Q: What does HSE06 give for O_Bi in BiMgBaF [P4/nmm]?
A: The transition level ε(+/0) measured from the VBM is 1.34 eV and the transition level ε(+/0) measured down from the CBM is 0.16 eV.

Task: estimate the DD-RSH-CAM result for O vacancy in BiO(IO3) [Pca21] (site 4a at 0.12 0.22 0.39) (remark: further charges may be stable).
Answer: transition level ε(2+/0) measured from the VBM 2.09 eV and transition level ε(2+/0) measured down from the CBM 2.13 eV

Task: estimate the r2SCAN result for S_N in wurtzite aluminium nitride (remark: at or just beyond a band edge in HSE06).
Answer: transition level ε(0/−) measured from the VBM 5.27 eV

Q: What does r2SCAN+rVV10 with HSE06 band edges give for Nb on Hf's site in HfMo2O8 [P-31c] (site 4f at 1/3 2/3 0.03)?
A: The transition level ε(+/0) measured from the VBM is 3.54 eV, the transition level ε(+/0) measured down from the CBM is 1.12 eV, the transition level ε(0/−) measured from the VBM is 4.22 eV and the transition level ε(0/−) measured down from the CBM is 0.44 eV.

Task: estimate the r2SCAN with HSE06 band edges result for interstitial H in ZnSnAsP [I212121].
Answer: transition level ε(+/−) measured from the VBM 0.98 eV and transition level ε(+/−) measured down from the CBM 0.16 eV

Task: estimate the HSE06 result for Hg_Cd in Cd2HgMgS4 [I-42m].
Answer: transition level ε(2+/0) measured from the VBM 0.04 eV and transition level ε(2+/0) measured down from the CBM 2.18 eV

Task: estimate the HSE06 result for P on Si's site in Ba2ZnSi2O7 [C2/c].
Answer: transition level ε(+/−) measured from the VBM 5.18 eV and transition level ε(+/−) measured down from the CBM 0.74 eV

Q: What does PBE0 give for the (N_O–Ca_Al) defect complex in alpha-aluminium oxide [R-3c] (remark: Ca_Al–N_O(+5) may not be converged; Ca_Al–N_O(+4) can rearrange into a lower defect; Ca_Al–N_O(+4) may not be converged; the host may rearrange around Ca_Al–N_O(+4))?
A: The transition level ε(5+/4+) measured from the VBM is 0.46 eV.